{"formula": "4H-SiC(000-1) surface with each topmost C atom terminated by one H atom", "case": "etch step (*Si)3CH + H2O(g) → (*Si)3C(OH) + H2(g) (H2O replacing H), computational cell spanning 0.98 nm² in the surface plane", "xc": "HSE06-D3(BJ)//r2SCAN+rVV10 with a CCSD(T) cluster correction", "remark": "r2SCAN+rVV10 missed its lab check on barriers; a lower path may exist; on the hexagonally stacked one of this polytype's two terraces", "activation barrier (from the adsorbed state) [eV]": 4.87, "transition-state energy (relative to the separated reactants) [eV]": 4.73, "reverse barrier (from the adsorbed products) [eV]": 3.26, "overall barrier (largest rise from any state to a later one, desorption included) [eV]": 4.87}
{"formula": "m-HfO2(-111) fluorinated to 18.3 F per nm²", "case": "ligand transfer F* + Al(C2H5)3 → C2H5* + AlF(C2H5)2, which hands C2H5 to a top Hf atom (originally bonded to 5 F and 3 O), simulation cell with a 1.31 nm² cross-section parallel to the surface", "xc": "RPBE//r2SCAN+rVV10", "remark": "r2SCAN+rVV10 missed its lab check on barriers; a higher saddle may lie on the way; the starting site has a lower form; the surface is metastable, as it has a lower form", "activation barrier (from the adsorbed state) [eV]": 0.78, "transition-state energy (relative to the separated reactants) [eV]": 1.07, "reverse barrier (from the adsorbed products) [eV]": 2.18, "overall barrier (largest rise from any state to a later one, desorption included) [eV]": 1.51}
{"formula": "α-cristobalite SiO2(101) with 4.9 single Si-OH groups per nm²", "case": "reaction O-Hf(NEtMe)3* + glycol → O-Hf(NEtMe)2(OCH2CH2OH)* + HNEtMe (co-reactant's ligand exchange; following O-H* + Hf(NEtMe)4 → O-Hf(NEtMe)3* + HNEtMe; the grafted Hf is bonded to one O and one OH of the surface), cell cross-section 1.63 nm² parallel to the surface", "xc": "rev-vdW-DF2//r2SCAN+rVV10", "remark": "r2SCAN+rVV10 missed its lab check on barriers", "activation barrier (from the adsorbed state) [eV]": 0.22, "transition-state energy (relative to the separated reactants) [eV]": -0.73, "reverse barrier (from the adsorbed products) [eV]": 1.09, "overall barrier (largest rise from any state to a later one, desorption included) [eV]": 0.91}
{"formula": "bare bixbyite In2O3(111)", "case": "reaction SiMe3(NMe2) → SiMe3* + NMe2* (dissociative adsorption), 1.78 nm² cell", "xc": "HSE06-D3(BJ)//r2SCAN+rVV10", "remark": "r2SCAN+rVV10 missed its lab check on barriers", "activation barrier (from the adsorbed state) [eV]": 0.61, "transition-state energy (relative to the separated reactants) [eV]": -0.83, "reverse barrier [eV]": 1.33, "overall barrier (largest rise from any state to a later one) [eV]": 0.61}
{"formula": "β-Si3N4(0001) with 6.0 OH/nm² and 6.0 NH/nm²", "case": "reaction O-H* + Hf(OiPr)4 → O-Hf(OiPr)3* + iPrOH (Hf(OiPr)4 = tetraisopropoxohafnium), cell footprint 1.50 nm²", "xc": "ωB97M-V//r2SCAN+rVV10", "remark": "r2SCAN+rVV10 missed its lab check on barriers; the slab has a lower form", "activation barrier (from the adsorbed state) [eV]": 0.45, "transition-state energy (relative to the separated reactants) [eV]": -1.36}
{"formula": "amorphous Al2O3 with 7.2 OH per 100 Å² of surface", "case": "reaction C4H12NOSi* + H2O → C4H13NOSi + OH* at a full inhibitor layer of bis(dimethylamino)dimethylsilane (bound by SiMe2(NMe2)2 + H* → SiC4H12N* + C2H7N; 1.8 per nm²), cell footprint 1.11 nm²", "xc": "rev-vdW-DF2//r2SCAN+rVV10", "remark": "r2SCAN+rVV10 missed its lab check on layers' densities and losses; one patch of a glass that a learned potential made; the slab has a lower form", "activation barrier (from the adsorbed state) [eV]": 1.14, "transition-state energy (relative to the separated reactants) [eV]": 0.44, "reaction energy (from the separated reactants to the adsorbed products) [eV]": 0.43, "reaction energy (from the separated reactants to the separated products) [eV]": 0.95, "desorption energy of the gaseous product [eV]": 0.51}
{"formula": "H/Si0.5Ge0.5(100)-(2×1) at a coverage of one H on each dimer atom", "case": "etch step (*Ge)Si(OH)3 + H2O(g) → *GeH + Si(OH)4(g) (H2O breaking the last Si-Ge back bond; once the site has reacted with 2 H2O), four-coordinate Si site, Si-O = 1.63/1.64/1.64 Å and Si-Ge = 2.39 Å in the initial state, 2.39 Å bond dissociates, 1.22 nm² periodic cell", "xc": "rev-vdW-DF2//r2SCAN+rVV10", "remark": "r2SCAN+rVV10 missed its lab check on barriers; one random arrangement of the alloy", "activation barrier (from the adsorbed state) [eV]": 1.09, "transition-state energy (relative to the separated reactants) [eV]": 0.66}
{"formula": "clean (0001) facet of Ru", "case": "reaction Ru(chd)(CO)3 → C9H7O3Ru* + H* (by C-H scission; Ru(chd)(CO)3 = tricarbonyl(1,3-cyclohexadiene)ruthenium), cell footprint 1.01 nm²", "xc": "r2SCAN+rVV10", "remark": "this method missed its lab check on barriers; a lower path may exist", "activation barrier (from the adsorbed state) [eV]": 1.24, "transition-state energy (relative to the separated reactants) [eV]": -2.99}
{"formula": "H-capped silicon (100)-(2×1) surface, one H on each atom of the dimers", "case": "reaction Si-H* + Ru(cymene)(chd) → Si-Ru(cymene)(chd·H)* (Ru(cymene)(chd) = (1,3-cyclohexadiene)(p-cymene)ruthenium), cell footprint 1.18 nm²", "xc": "rev-vdW-DF2//r2SCAN+rVV10", "remark": "r2SCAN+rVV10 missed its lab check on barriers; a lower path may exist; crowded by its periodic images; the saddle covers only part of the step", "activation barrier (from the adsorbed state) [eV]": 1.42}
{"formula": "otherwise H-passivated C(111) diamond surface", "case": "reaction C2H2(g) → C2H2* (addition to dangling bonds; one C atom bonds to each site) at two neighbouring top atoms (bare C and bare C), cell cross-section 0.88 nm² parallel to the surface", "xc": "rev-vdW-DF2//r2SCAN+rVV10", "remark": "r2SCAN+rVV10 missed its lab check on barriers; a spin crossing wasn't calculated; its electronic state is in doubt", "activation barrier (from the adsorbed state) [eV]": -0.10, "reverse barrier [eV]": 4.20, "overall barrier (largest rise from any state to a later one) [eV]": 0.00}
{"formula": "clean (100)-oriented TiN surface", "case": "reaction [C5HF6O2]* + Ru(EtCp)2 → EtCp* + [C5HF6O2]Ru(EtCp)* (Ru(EtCp)2 = bis(ethylcyclopentadienyl)ruthenium) at a full inhibitor layer of hexafluoroacetylacetone (enol) (bound by Hhfac → C5HO2F6* + ½ H2; 2.8 per nm²), cell footprint 1.78 nm²", "xc": "r2SCAN+rVV10", "remark": "not checked against measurements; from a constrained structure, not a true saddle; its electronic state is in doubt", "activation barrier (from the adsorbed state) [eV]": 8.44}
{"formula": "H-terminated Si0.75Ge0.25(001)-(2×1)", "case": "reaction H* + H* → H2(g) (recombinative desorption) at neighbouring atoms of two dimers in one row (Si-H and Si-H), cell cross-section 2.41 nm² parallel to the surface", "xc": "ωB97M-V//r2SCAN+rVV10", "remark": "r2SCAN+rVV10 missed its lab check on barriers; one random arrangement of the alloy", "activation barrier [eV]": 2.84, "reverse barrier (from the adsorbed products) [eV]": 0.16, "overall barrier (largest rise from any state to a later one, desorption included) [eV]": 2.84}
{"formula": "glassy Al2SiO5", "case": "reaction Si-O + NH3 → Si-NH2 + H-O of one molecule with one Si-O bond, at one 1.57 Å bond between the attacked Si (bonded to 4 O) and the leaving O (bonded to 1 Si and 1 Al, bond angle 147°), selected for its low transition state", "xc": "PBE0-D3(BJ) on r2SCAN+rVV10 geometries", "remark": "barely checked against measurements; a learned potential made the glass; other bonds change too; probably about 0.2 eV too low, to judge by coupled cluster on molecules; the search is unsure in glasses with a metal; includes the molecule's move from another atom, where it may react more easily; the attacked bond doesn't fully break", "activation barrier (from the molecule's lowest state beside the bond) [eV]": 1.48}
{"formula": "hydroxylated rutile SnO2(110) with terminal OH at 4.7 nm⁻² and bridging OH at 4.7 nm⁻²", "case": "reaction O-H* + (O)2Sn(NMe2)2* → (O)3Sn(NMe2)* + HNMe2 (later ligand exchange; following O-H* + Sn(NMe2)4 → O-Sn(NMe2)3* + HNMe2 and then O-H* + O-Sn(NMe2)3* → (O)2Sn(NMe2)2* + HNMe2; the grafted Sn is bonded to two O of the surface), cell cross-section 1.29 nm² parallel to the surface", "xc": "rev-vdW-DF2//r2SCAN+rVV10", "remark": "r2SCAN+rVV10 missed its lab check on barriers; no saddle was found; sensitive to the slab's thickness; the proton has already passed before the step; the starting fragment isn't quite the equation's", "activation barrier [eV]": 1.86}
{"formula": "α-AlF3(01-12) carrying one AlF3 adspecies", "case": "ligand transfer F* + Hacac → acac* + HF, which hands acac to the added Al atom (originally bonded to 5 F), simulation cell with a 1.92 nm² cross-section parallel to the surface", "xc": "rev-vdW-DF2//r2SCAN+rVV10", "remark": "r2SCAN+rVV10 missed its lab check on barriers; a higher saddle may lie on the way; a lower path may exist; the barrier may be largely the molecule's release from another site; the saddle may be that of another motion", "activation barrier (from the adsorbed state) [eV]": 1.63, "transition-state energy (relative to the separated reactants) [eV]": -0.38, "reverse barrier (from the adsorbed products) [eV]": 0.88, "overall barrier (largest rise from any state to a later one, desorption included) [eV]": 1.63}
{"formula": "hydroxylated bixbyite Y2O3(111) with 3.1 bridging OH/nm²", "case": "reaction O-H* + SiMe3(NMe2) → O-SiMe3* + HNMe2 (first ligand exchange), cell cross-section 1.94 nm² parallel to the surface", "xc": "RPBE//r2SCAN+rVV10", "remark": "r2SCAN+rVV10 missed its lab check on barriers", "activation barrier (from the adsorbed state) [eV]": 1.66, "transition-state energy (relative to the separated reactants) [eV]": 1.88, "reverse barrier (from the adsorbed products) [eV]": 2.50, "overall barrier (largest rise from any state to a later one, desorption included) [eV]": 1.88}
{"formula": "BPSG (Si28B6P4O75 model, Si:B:P = 14:3:2)", "case": "reaction P-O + NH3 → P-NH2 + H-O of one molecule with one P-O bond, typical-bond average, N = 3", "xc": "r2SCAN on r2SCAN+rVV10 geometries", "remark": "barely checked against measurements; the glass is a bond-switching model; probably about 0.2 eV too low, to judge by coupled cluster on molecules; at some sites a higher saddle may lie on the way; at some sites the H passes by way of another atom; at some sites it includes the molecule's move from another atom, where it may react more easily", "activation barrier (from the molecule's lowest state beside the bond) [eV]": 2.08}
{"formula": "OH-covered a-Ta2O5 with 4.7 OH sites per nm²", "case": "reaction O-H* + HfCp(NMe2)3 → O-Hf(C5H5)(NMe2)2* + HNMe2 (first ligand exchange), calculated in a cell of 1.27 square nanometers", "xc": "r2SCAN+rVV10", "remark": "this method missed its lab check on barriers; no saddle was found; one patch of a glass that a learned potential made; the barrier from the intact adsorbed state is unknown", "activation barrier (from the start of the path) [eV]": 0.00, "overall barrier (largest rise from any state to a later one, desorption included) [eV]": 1.00}
{"formula": "otherwise clean Ge(001)-2×1 with an in-plane strain of −1.5%", "case": "reaction Cl* + H* → HCl(g) (recombinative desorption) at the two atoms of one dimer (Ge-Cl and Ge-H), cell cross-section 2.48 nm² parallel to the surface", "xc": "rev-vdW-DF2//r2SCAN+rVV10", "remark": "r2SCAN+rVV10 missed its lab check on barriers", "activation barrier [eV]": 1.39, "reverse barrier (from the adsorbed products) [eV]": 0.07, "overall barrier (largest rise from any state to a later one, desorption included) [eV]": 1.56}
{"formula": "clean GaN(0001)-(2×2) surface with Ga adatoms", "case": "reaction GaCl3(g) → GaCl2* + Cl* (dissociative adsorption; GaCl2 goes to the Ga adatom and Cl to the Ga rest atom) at an adatom and the nearest rest atom (bare Ga and bare Ga), cell cross-section 1.05 nm² parallel to the surface", "xc": "r2SCAN+rVV10", "remark": "this method missed its lab check on barriers; the saddle may be that of another motion", "activation barrier (from the adsorbed state) [eV]": 0.53, "transition-state energy (relative to the separated reactants) [eV]": -2.65, "reverse barrier [eV]": 0.93}
{"formula": "Si32P4O74 supercell representing PSG with Si/P = 8", "case": "reaction Si-O + HBr → Si-Br + H-O of one molecule with one Si-O bond, at the bond giving the lowest saddle point located", "xc": "r2SCAN on r2SCAN+rVV10 geometries", "remark": "barely checked against measurements; the glass is a bond-switching model; probably about 0.2 eV too low, to judge by coupled cluster on molecules", "activation barrier (from the molecule's lowest state beside the bond) [eV]": 0.88}
{"formula": "clean Ge-terminated Si(001)-(2×1)", "case": "reaction In (adatom) + Ge (top layer) → In (top layer) + Ge (adatom) (an adatom's exchange into the top layer), cell cross-section 2.36 nm² parallel to the surface", "xc": "HSE06-D3(BJ)//r2SCAN+rVV10", "remark": "not checked against measurements; its electronic state is in doubt", "activation barrier [eV]": 1.74, "reverse barrier [eV]": 0.51}